DFT results

formula  symmetry  functional  result
CaNiGeN  No. 129  r²SCAN  N 2p orbital occupancy per atom 4.5; band center ε_2p − EF of occupied N states -2.90 eV
Nd2V2O4(SeO3)4·H2O  No. 15  r²SCAN  electron density-of-states effective mass 13 m0; Nc at room temperature 1.1e+21 cm⁻³; CB1–CB2 separation 0.00 eV; effective mass of holes 12 m0; hole DOS effective mass 7.1 m0; effective density of states in the valence band at room temperature 4.7e+20 cm⁻³
YbNiGa4  No. 63  r²SCAN  nearest-neighbour bond length d(Ni–Ga) 2.31 Å; nearest-neighbour Ga–Ga distance 2.58 Å; nearest-neighbour bond length d(Yb–Ga) 2.90 Å
Sr2YPt4Zn3  No. 115  r²SCAN  bandgap calculated with spin–orbit coupling (SOC) 0.00 eV
Zr3Te  No. 123  r²SCAN  electronic DOS at the Fermi energy 0.72 per eV per atom
LaAu5Si2  No. 71  HSE06  calculated E_gap 0.00 eV
MoSe4Cl  No. 2  r²SCAN+SOC  valence-band spin splitting Δv 0.00 meV; spin-splitting parameter α of the valence band 0.00 eV Å; conduction-band spin splitting Δc 0.00 meV; CB spin-splitting coefficient α 0.00 eV Å
La5RhS4  I4/mmm  r²SCAN+rVV10  elastic modulus c11 123 GPa; elastic modulus c12 78.7 GPa; elastic modulus c13 41.8 GPa; elastic modulus c33 174 GPa; elastic modulus c44 29.4 GPa; elastic modulus c66 74.3 GPa